First-principles data

Task: estimate the HSE06-D3(BJ)//r²SCAN+rVV10 result for the reaction OH* + phenol → OPh* + H2O on methylated amorphous SiO2 as a model for SiOCH, with 2.8 Si–CH3 nm⁻² and 1.4 OH nm⁻² (1.45 nm² supercell) (remark: r2SCAN+rVV10 missed its lab check on barriers; one patch of a glass that a learned potential made; the slab may have a lower form).
Answer: activation barrier (from the adsorbed state) 1.55 eV and transition-state energy (relative to the separated reactants) 0.61 eV